DFT results

When Zr$_{2}$CoP$_{2}$ (P6$_{3}$/mmc) is calculated with r²SCAN, the zirconium 4d occupation number per atom is 3.2, the occupied Zr 4d band centre relative to E$_{F}$ is -3.12 eV, the cobalt 3d occupation number per atom is 7.9, the occupied Co 3d band centre relative to E$_{F}$ is -2.15 eV, the phosphorus 3p occupation number per atom is 3.8 and the occupied P 3p band centre relative to E$_{F}$ is -4.38 eV.

We ran r2SCAN+rVV10 on C$_{16}$H$_{12}$O$_{9}$ (P$\bar{1}$) and found that its carbon 2p occupation number per atom is 2.6, its normalized first moment of the occupied C 2p projected density of states about the VBM is -4.80 eV, its hydrogen 1s occupation number per atom is 0.5, its normalized first moment of the occupied H 1s projected density of states about the VBM is -6.32 eV, its oxygen 2p occupation number per atom is 4.7 and its normalized first moment of the occupied O 2p projected density of states about the VBM is -3.95 eV.